DFT results

We ran hybrid DFT (HSE06) on WMoSe4 (P-6m2) (remark: or more) and found that its HSE06 hole effective mass along the heaviest direction is 50 m_0.